Calculated properties

SCAN gives ordered Zr2Si0.5Sn0.5 [I422, tetragonal] a density of states within about 0.2 eV of the Fermi level of 0.451 states/eV per atom.